CoNi3 (P-6m2), +0.5% biaxial strain in the (0001) plane; r2SCAN; density of electronic states g(E) within roughly 0.2 eV on either side of the Fermi level 1.169 states/eV per atom; average vF 3.014 10⁵ m/s; spin polarization ratio near the Fermi energy -76.11 %; largest atomic spin magnetic moment 1.998 μB; strain energy 0.814 meV per atom; average in-plane stress (tensile positive) 2.318 GPa [experimental value: unstrained CoNi3 (Fm-3m): ordered moment = 1.9 μB (for Co, neutron diffraction)]
Cu3Au-type SnPt3, +2% [111] uniaxial strain; PBEsol; density of electronic states g(E) within roughly 0.2 eV on either side of the Fermi level 0.310 states/eV per atom; average vF 3.019 10⁵ m/s; strain energy 3.922 meV per atom; uniaxial normal stress (compression negative) 3.998 GPa
TiZrSe2Te2 (P3m1, trigonal), at 4.5 GPa; r²SCAN+rVV10; density of electronic states g(E) within roughly 0.2 eV on either side of the Fermi level 0.308 states/eV per atom
MoHfSnS6 (P3m1, trigonal); OFR2; density of electronic states g(E) within roughly 0.2 eV on either side of the Fermi level 0.205 states/eV per atom
Ta2TiNb2C5 (R3m, rhombohedral), at 2 GPa; PBEsol; density of electronic states g(E) within roughly 0.2 eV on either side of the Fermi level 0.305 states/eV per atom
Al5Co2Ta (I4/mmm, tetragonal); TPSS; density of electronic states g(E) within roughly 0.2 eV on either side of the Fermi level 0.194 states/eV per atom
Co5Ti (Cm, monoclinic), (010) in-plane biaxial strain of +1.5%; LDA; density of electronic states g(E) within roughly 0.2 eV on either side of the Fermi level 1.079 states/eV per atom; spin polarization ratio near the Fermi energy -20.78 %; largest atomic spin magnetic moment 1.118 μB
WNb2MoAs4 (Pmm2); PBEsol; density of electronic states g(E) within roughly 0.2 eV on either side of the Fermi level 0.464 states/eV per atom
Fe3Mn (P63/mmc, hexagonal); r2SCAN; density of electronic states g(E) within roughly 0.2 eV on either side of the Fermi level 0.667 states/eV per atom; spin polarization ratio near the Fermi energy -58.85 %; largest atomic spin magnetic moment 3.793 μB
Cu2YGeP (I4mm, tetragonal), cell parameters taken from YRu2GeP; OFR2 (remark: doubtful); density of electronic states g(E) within roughly 0.2 eV on either side of the Fermi level 0.396 states/eV per atom
NiTi3S6 (R-3, rhombohedral), uniaxially strained by +3% along [1-100], zero transverse strain; AM05; density of electronic states g(E) within roughly 0.2 eV on either side of the Fermi level 0.371 states/eV per atom
Sc4SbTe3 (Pmm2); WC; density of electronic states g(E) within roughly 0.2 eV on either side of the Fermi level 0.658 states/eV per atom
WNb3S6 (R3, rhombohedral); HSE06 (remark: doubtful: the average over energy may be far from the value at the Fermi level itself, and can even change the other way); density of electronic states g(E) within roughly 0.2 eV on either side of the Fermi level 0.462 states/eV per atom
Ir2CrGe (Fm-3m, cubic); r2SCAN; density of electronic states g(E) within roughly 0.2 eV on either side of the Fermi level 0.581 states/eV per atom; average vF 2.619 10⁵ m/s; spin polarization ratio near the Fermi energy 98.02 %; largest atomic spin magnetic moment 2.862 μB
Fe4NiGa2 (R-3m), -0.75% biaxial strain in the (0001) plane; MS-B86bl; density of electronic states g(E) within roughly 0.2 eV on either side of the Fermi level 0.494 states/eV per atom; spin polarization ratio near the Fermi energy 0.39 %; largest atomic spin magnetic moment 2.327 μB
Au2PdCoFe4 (I4/mmm, tetragonal); r2SCAN; density of electronic states g(E) within roughly 0.2 eV on either side of the Fermi level 0.719 states/eV per atom; spin polarization ratio near the Fermi energy -65.81 %; largest atomic spin magnetic moment 3.035 μB